First-principles data

| Compound | Space group | System | Theory | Density of states within about 0.2 eV of the Fermi level [states/eV per atom] | Mean Fermi velocity [10⁵ m/s] |
|---|---|---|---|---|---|
| HfPd$_2$ | #71 | in the TaPd$_2$ lattice | r2SCAN+rVV10+SOC | 0.499 | 5.022 |